DFT results

- W3MoOs4 (Pmm2): r2SCAN reflectivity at 58.4 nm (TDDFT) 44.3 %, reflectivity at 30.4 nm (TDDFT) 0.85 %, absorption length at 58.4 nm (TDDFT) 4.3 nm, absorption length at 30.4 nm (TDDFT) 13.8 nm
- CaNd3Te4 (I4/mmm): r2SCAN reflectivity at 58.4 nm (TDDFT) 0.30 %, reflectivity at 30.4 nm (TDDFT) 0.49 %, absorption length at 58.4 nm (TDDFT) 47.7 nm, absorption length at 30.4 nm (TDDFT) 33.8 nm
- Re2RuB6 (Cmcm, No. 63): r2SCAN reflectivity at 58.4 nm (TDDFT) 45.2 %, reflectivity at 30.4 nm (TDDFT) 1.1 %, absorption length at 58.4 nm (TDDFT) 5.4 nm, absorption length at 30.4 nm (TDDFT) 34.0 nm